With LC-ωPBE, we obtain for CuAu-ordered CuInS₂ ((110) in-plane biaxial strain of +3%) a theoretical smallest direct gap of 6.135 eV, an energy relative to the unstrained cell of 8.835 meV/atom and a mean in-plane stress, positive in tension of 2.234 GPa. Measurements on unstrained CuInS2 (chalcopyrite, I-42d) find a band gap of 1.53 eV. Calculations on TaSbV₂O₁₀ (Amm2, no. 38) with PBEsol+U yield a theoretical smallest direct gap of 1.996 eV. With HSE06, we obtain for CdAs2PbO6 (R3) a theoretical smallest direct gap of 2.366 eV. Calculations on Ca4NSbTe (Cmcm) with r²SCAN yield a theoretical smallest direct gap of 1.367 eV. Calculations on CaO₂ (Pna2₁, no. 33) ((001) in-plane biaxial strain of -3%) with GGA-PBEsol yield a theoretical smallest direct gap of 3.623 eV. Calculations on BaY₂S₂Se₂ (Cccm, no. 66) (same cell size and shape as BaIn₂S₂Se₂) with AM05 yield a theoretical smallest direct gap of 1.937 eV. With OFR2, we obtain for Mg₄Cd₃O₇ (I4/mmm, no. 139) (same cell size and shape as Mg₄Zn₃O₇) a theoretical smallest direct gap of 1.859 eV. With PBEsol+D3(BJ), we obtain for CdS (P6₃mc, no. 186) (at a pressure of 10 GPa) a theoretical smallest direct gap of 1.189 eV. When CdS (sphalerite, F-43m) at ambient pressure is measured, the band gap is 2.42 eV (298 K). With GW (G0W0 from r2SCAN), we obtain for MoSSe (Cm) (+0.75% biaxial strain in the (100) plane) a theoretical smallest direct gap of 1.922 eV. With HSE06, we obtain for InGa₂AlAs₄ (Pmm2, no. 25) ((001) in-plane biaxial strain of -1.6%) a theoretical smallest direct gap of 1.324 eV, an energy relative to the unstrained cell of 4.425 meV/atom and a mean in-plane stress, positive in tension of -1.862 GPa. Calculations on Cd2SnSiN4 (I-4) with HSE06 yield a theoretical smallest direct gap of 2.087 eV. Calculations on ZnAl₂SeTe₃ (P1, no. 1) with HSE06 yield a theoretical smallest direct gap of 2.524 eV. With SCAN+rVV10, we obtain for CsBeP (P4/nmm, no. 129) a theoretical smallest direct gap of 1.008 eV. Calculations on Zn₅S₂SeTe₂ (Cm, no. 8) (+2% equibiaxial strain in (001), other strain components zero) with GW (G0W0 from r2SCAN) yield a theoretical smallest direct gap of 2.142 eV. With HSE06+D3, we obtain for AgGaP2Se5S (P1) a theoretical smallest direct gap of 1.809 eV. With HSE12s, we obtain for AlNbO₄ (I4₁md, no. 109) (applied [001]–[100] shear of +1.5%) a theoretical smallest direct gap of 4.057 eV, an energy relative to the unstrained cell of 0.950 meV/atom and a shear stress of 2.005 GPa.